| Compound | Symmetry | Case | Theory | Remark | Result |
|---|---|---|---|---|---|
| RhPt$_{2}$Al$_{3}$ | No. 123 | (110) surface, 4.1 Å thin film | PBEsol | - | specific surface energy 1.81 J/m² |
| CrMn$_{2}$Al | No. 123 | (110) surface, 6.0 Å thin film | PBEsol+DMFT | - | maximum long-time d-shell magnetic moment in the paramagnetic phase 1.709 μB; maximum instantaneous local moment of a d shell 2.604 μB; m*/m$_{band}$ 2.790 |
| Bi$_{10}$Te$_{3}$ | No. 166 | Bi$_{\mathrm{Te}}$[0] center (6-fold site), 52-atom simulation cell | rVV10 | - | electronic density of states near the Fermi level (within about 0.4 eV) 0.272 states/eV per atom |
| Li$_{2}$Mg$_{3}$CdSc$_{2}$Te$_{8}$ | No. 5 | - | LDA | doubtful: it includes the strain energy of another functional's geometry | ΔH$_{f}$ -0.82 eV per atom |
| La$_{3}$SnSb$_{2}$ | No. 71 | (100) surface, 9.0 Å thin film | AM05 | - | E$_{vac}$ − E$_{F}$ 3.27 eV |
| SrAl2Te4 | I422 | (100) surface, 16.4 Å film | LDA | doubtful: it includes the strain energy of another functional's geometry | specific surface energy 0.29 J/m² |
| WMoSeTe$_{3}$ | No. 25 | Br$_{\mathrm{Te}}$ center (site 1 of 3), 1-in-12 replacement | HSE06 | doubtful: it includes the strain energy of another functional's geometry | energy of substitution 1.00 eV |
| Nb$_{3}$Te$_{4}$ | No. 176 | Cl$_{\mathrm{Te}}$ center (6-fold site), 1-in-16 replacement | HSE06 | - | electronic density of states near the Fermi level (within about 0.4 eV) 0.276 states/eV per atom |